formula  symmetry  case  theory  remark  result
HfZr  P-6m2  (11-20) surface, 9.5 Å film  DFT-r2SCAN  doubtful  density of states within about 0.2 eV of the Fermi level 0.607 states/eV per atom
Li2CaSi  No. 123  (110) facet, 5.0 Å thick film  PW91  doubtful  density of states within about 0.2 eV of the Fermi level 0.585 states/eV per atom
Pd5PtGe3  Amm2  -  DFT-PBE  -  density of states within about 0.2 eV of the Fermi level 0.236 states/eV per atom
Ti3MoN2  No. 44  (100) facet, 4.1 Å thick film  DFT-r2SCAN  -  density of states within about 0.2 eV of the Fermi level 0.794 states/eV per atom
MoGeSi  No. 31  (100) facet, 5.1 Å thick film  DFT (LDA)  -  density of states within about 0.2 eV of the Fermi level 0.641 states/eV per atom
WMo  No. 67  (110) facet, 9.0 Å thick film  PBE+rVV10L  -  density of states within about 0.2 eV of the Fermi level 0.816 states/eV per atom
AgCuIn4  I422  (100) surface, 10.3 Å film  vdW-DF2  -  density of states within about 0.2 eV of the Fermi level 0.509 states/eV per atom
MnP-type WP  -  (100) facet, 11.4 Å thick film  DFT-r2SCAN  -  density of states within about 0.2 eV of the Fermi level 0.430 states/eV per atom
CoFe  No. 187  (11-20) facet, 4.9 Å thick film  DFT-PBE  doubtful  density of states within about 0.2 eV of the Fermi level 2.812 states/eV per atom
Li2AuP  P63/mmc  -  r²SCAN+SOC  -  density of states within about 0.2 eV of the Fermi level 0.077 states/eV per atom
MoAl5  No. 182  (10-10) facet, 8.5 Å thick film  DFT-r2SCAN  -  density of states within about 0.2 eV of the Fermi level 0.465 states/eV per atom
rock-salt VC  -  (001) facet, 22.6 Å thick film  r²SCAN+rVV10  -  density of states within about 0.2 eV of the Fermi level 0.546 states/eV per atom
Ga2InAsSb2  No. 119  -  PBE+D3  -  density of states within about 0.2 eV of the Fermi level 0.380 states/eV per atom
PtNiSi2  No. 31  (100) facet, 3.5 Å thick film  DFT-PBEsol  -  density of states within about 0.2 eV of the Fermi level 0.621 states/eV per atom
ZrTiSi2  P21/m  (010) surface, 7.4 Å film  DFT (LDA)  -  density of states within about 0.2 eV of the Fermi level 0.579 states/eV per atom
MoReS4  No. 6  sheet, 1L  LDA+SOC  -  density of states within about 0.2 eV of the Fermi level 0.500 states/eV per atom
Li5In4  -  (0001) film, around 9 Å thick, {111} surface in the parent cubic setting, substitutional Cd on the outermost Li sites  WC+SOC  doubtful  density of states within about 0.2 eV of the Fermi level 0.235 states/eV per atom
K2Au3  No. 71  (100) facet, 7.3 Å thick film  DFT-r2SCAN  doubtful  density of states within about 0.2 eV of the Fermi level 0.340 states/eV per atom
L11 NiCu  No. 166  -  DFT-r2SCAN  doubtful  density of states within about 0.2 eV of the Fermi level 0.801 states/eV per atom
Ni3Ge2  No. 187  (11-20) facet, 7.7 Å thick film  DFT (LDA)  -  density of states within about 0.2 eV of the Fermi level 0.598 states/eV per atom
ScHfSi  No. 194  (10-10) facet, 12.1 Å thick film  DFT-PBEsol  -  density of states within about 0.2 eV of the Fermi level 1.022 states/eV per atom
B2 NiMn  -  -  DFT-PBE  -  density of states within about 0.2 eV of the Fermi level 0.746 states/eV per atom; mean Fermi velocity 3.607 10⁵ m/s; spin polarisation near the Fermi level -57.90 %; largest spin moment on one atom 3.474 μB
rock-salt ZrN  No. 225  -  WC  -  density of states within about 0.2 eV of the Fermi level 0.334 states/eV per atom; mean Fermi velocity 10.17 10⁵ m/s
Pd2SnGe  No. 31  (100) facet, 5.4 Å thick film  DFT-PBEsol  doubtful  density of states within about 0.2 eV of the Fermi level 0.454 states/eV per atom